DFT results

We ran r2SCAN with spin–orbit coupling on C₁₂H₆F₆N₂O (C2/c, #15) and found that its r2SCAN-calculated gap including spin-orbit effects is 3.73 eV. When PbZrS₃ (Pnma, #62) is calculated with r2SCAN with spin–orbit coupling, the r2SCAN-calculated gap including spin-orbit effects is 1.58 eV. We ran r2SCAN with spin–orbit coupling on C₅H₁₃NO₇ (P2₁, #4) and found that its r2SCAN-calculated gap including spin-orbit effects is 5.03 eV. We ran r2SCAN with spin–orbit coupling on Sn2SiF8 (C2/m) and found that its r2SCAN-calculated gap including spin-orbit effects is 4.61 eV. We ran r2SCAN with spin–orbit coupling on Rb₂Th(AsO₄)₂ (P2₁/c, #14) and found that its r2SCAN-calculated gap including spin-orbit effects is 4.98 eV. We ran r2SCAN with spin–orbit coupling on Ag₆TeS₂ (C2/c, #15) and found that its r2SCAN-calculated gap including spin-orbit effects is 0.52 eV. When HfSe3 (P21/m) is calculated with r2SCAN with spin–orbit coupling, the r2SCAN-calculated gap including spin-orbit effects is 0.42 eV. In the lab, it shows an optical gap of 1.02 eV (ZrSe3 type, diffuse reflectance spectroscopy). When C10H12N2O3S (P-1) is calculated with r2SCAN with spin–orbit coupling, the r2SCAN-calculated gap including spin-orbit effects is 2.09 eV. We ran r2SCAN with spin–orbit coupling on NaLiCaCl4 (Imma) and found that its r2SCAN-calculated gap including spin-orbit effects is 6.05 eV. When C₁₅H₂₀O₄S (P1̄, #2) is calculated with r2SCAN with spin–orbit coupling, the r2SCAN-calculated gap including spin-orbit effects is 3.60 eV. When CaZnOSe (Cmc2₁, #36) is calculated with r2SCAN with spin–orbit coupling, the r2SCAN-calculated gap including spin-orbit effects is 2.64 eV. We ran r2SCAN with spin–orbit coupling on MgPd₂PtO₆ (Cmmm, #65) and found that its r2SCAN-calculated gap including spin-orbit effects is 0.00 eV. When Li₂Cd₂SbP (R3m, #160) is calculated with r2SCAN with spin–orbit coupling, the r2SCAN-calculated gap including spin-orbit effects is 0.00 eV. We ran r2SCAN with spin–orbit coupling on LiPbPO₄ (Pna2₁, #33) and found that its r2SCAN-calculated gap including spin-orbit effects is 3.64 eV. When Rb₂Mg₅P₄ (Cmcm, #63) is calculated with r2SCAN with spin–orbit coupling, the r2SCAN-calculated gap including spin-orbit effects is 2.56 eV. We ran r2SCAN with spin–orbit coupling on (Cl₂)(AsF₆) (C2/m, #12) and found that its r2SCAN-calculated gap including spin-orbit effects is 0.60 eV. We ran r2SCAN with spin–orbit coupling on HfTe₄Cl₆ (P1̄, #2) and found that its r2SCAN-calculated gap including spin-orbit effects is 1.13 eV. When C₆H₈AgIN₂ (P1̄, #2) is calculated with r2SCAN with spin–orbit coupling, the r2SCAN-calculated gap including spin-orbit effects is 2.53 eV. We ran r2SCAN with spin–orbit coupling on CsP₄N₇ (Pnma, #62) and found that its r2SCAN-calculated gap including spin-orbit effects is 4.33 eV. We ran r2SCAN with spin–orbit coupling on Tl₃Bi₂ScTe₆ (C2/m, #12) and found that its r2SCAN-calculated gap including spin-orbit effects is 0.14 eV. When C₉H₁₄ClNO₄S₂ (P1̄, #2) is calculated with r2SCAN with spin–orbit coupling, the r2SCAN-calculated gap including spin-orbit effects is 3.81 eV. We ran r2SCAN with spin–orbit coupling on NaCd₂GaF₈ (Cmmm, #65) and found that its r2SCAN-calculated gap including spin-orbit effects is 4.56 eV. When InSbS₃ (Pnma, #62) is calculated with r2SCAN with spin–orbit coupling, the r2SCAN-calculated gap including spin-orbit effects is 1.66 eV. When SrCaO₂ (P4/mmm, #123) is calculated with r2SCAN with spin–orbit coupling, the r2SCAN-calculated gap including spin-orbit effects is 3.83 eV. We ran r2SCAN with spin–orbit coupling on Sr5Te4Se (I4/mmm) and found that its r2SCAN-calculated gap including spin-orbit effects is 1.87 eV. When Rb5H4Cl (Immm) is calculated with r2SCAN with spin–orbit coupling, the r2SCAN-calculated gap including spin-orbit effects is 3.60 eV. We ran r2SCAN with spin–orbit coupling on Cs3TlCe2Te6 (C2/m) and found that its r2SCAN-calculated gap including spin-orbit effects is 0.44 eV. We ran r2SCAN with spin–orbit coupling on GaCl4 (C2/m) and found that its r2SCAN-calculated gap including spin-orbit effects is 3.23 eV. When CdRh2S4 (Fd-3m) is calculated with r2SCAN with spin–orbit coupling, the r2SCAN-calculated gap including spin-orbit effects is 1.07 eV. We ran r2SCAN with spin–orbit coupling on C₁₄H₁₃BrF₄N₂O (P1̄, #2) and found that its r2SCAN-calculated gap including spin-orbit effects is 3.12 eV. When In₂SBr (C2/m, #12) is calculated with r2SCAN with spin–orbit coupling, the r2SCAN-calculated gap including spin-orbit effects is 1.43 eV. We ran r2SCAN with spin–orbit coupling on CdRhF5 (C2/c) and found that its r2SCAN-calculated gap including spin-orbit effects is 1.30 eV.